When F on O's site in HfO2 (Pca21) (charge 0, spin 1/2, on the O site with 3 Hf at a mean 2.10 Å, about C1 symmetry, nucleus: Hf with 7 O at 2.03 to 2.27 Å, 5.77 Å from the atom with the most spin) is calculated with r2SCAN on HSE06 geometries (remark: this charge is never the stable one; the electron may be partly the host's own), the atomic spin population (Voronoi partitioning) is 0.004 electrons.

We ran HSE on a substitutional Cr dopant in silicon (charge -1, spin 3/2, about C3v symmetry, nucleus: Si with 4 Si at 2.34 to 2.36 Å, 5.86 Å from the atom with the most spin, mean of 3 alike) and found that its atomic spin population (Voronoi partitioning) is 0.005 electrons, its s-orbital spin population in the atom's PAW sphere is 0.001 electrons and its integrated p spin density inside the atomic PAW sphere is 0.002 electrons.

When the F-vacancy pair (F<sub>i</sub>–Va<sub>Si</sub>) in 4H-silicon carbide (P6<sub>3</sub>mc) (4H polytype, charge -2, spin 1/2, on the quasi-cubic site of Si, about Cs symmetry, nucleus: Si with 4 C at 1.86 to 1.89 Å, 4.55 Å from the atom with the most spin, mean of 2 alike) is calculated with r2SCAN on HSE06 geometries, the atomic spin population (Voronoi partitioning) is 0.007 electrons.

We ran HSE on P incorporated on the N sublattice in β-silicon nitride (P6<sub>3</sub>/m) (charge +1, spin 1/2, on the N site with 3 Si at a mean 1.73 Å, about C3h symmetry, nucleus: Si with 4 N at 1.73 to 1.76 Å, 3.38 Å from the atom with the most spin, mean of 6 alike) (remark: this charge is never the stable one) and found that its atomic spin population (Voronoi partitioning) is 0.000 electrons.

When Cr incorporated on the Si sublattice in quartz (silica) (P3<sub>2</sub>21) (charge 0, spin 1, about C2 symmetry, nucleus: Si with 4 O at 1.61 to 1.62 Å, 3.13 Å from the atom with the most spin, mean of 2 alike, the higher in isotropic coupling's size of 2 such) is calculated with r2SCAN on HSE06 geometries, the atomic spin population (Voronoi partitioning) is 0.006 electrons.

When Fe incorporated on the In sublattice in bixbyite indium oxide (charge +1, spin 2, on the In site with 6 O at a mean 2.19 Å, about C2 symmetry, nucleus: Fe with 6 O at 1.87 to 2.15 Å, part of the defect and with the most spin) is calculated with HSE, the atomic spin population (Voronoi partitioning) is 3.772 electrons, the s-orbital spin population in the atom's PAW sphere is 0.023 electrons, the integrated p spin density inside the atomic PAW sphere is 0.029 electrons and the N<sub>d</sub>↑ − N<sub>d</sub>↓ in the atom's PAW sphere is 3.680 electrons.